DFT results

## monoclinic Sn₂MnO₂Br₂ in C2/m
r²SCAN+U+rVV10 results
electrons per atom (filled shells, Mn 3d): 5.2
band centre from the valence band top (filled shells, Mn 3d): -3.23 eV
electrons per atom (filled shells, Sn 5s): 1.7
band centre from the valence band top (filled shells, Sn 5s): -4.44 eV
electrons per atom (filled shells, Sn 5p): 1.2
band centre from the valence band top (filled shells, Sn 5p): -3.15 eV

## rhombohedral AgMg₆La in R3̄m
r2SCAN meta-GGA results
electrons per atom (filled shells, La 5d): 3.2
band centre from the Fermi level (filled shells, La 5d): -1.05 eV
electrons per atom (filled shells, La 4f): 0.1
band centre from the Fermi level (filled shells, La 4f): -0.78 eV
electrons per atom (filled shells, Ag 4d): 9.9
band centre from the Fermi level (filled shells, Ag 4d): -5.14 eV

## CaZrFe2Si2C in Cm
r2SCAN meta-GGA results
electrons per atom (filled shells, C 2p): 3.4
band centre from the Fermi level (filled shells, C 2p): -3.87 eV

## monoclinic Al₅Zn₇ in C2/m
r2SCAN meta-GGA results
electrons per atom (filled shells, Zn 3d): 10
band centre from the Fermi level (filled shells, Zn 3d): -7.91 eV
electrons per atom (filled shells, Al 3p): 2.7
band centre from the Fermi level (filled shells, Al 3p): -4.32 eV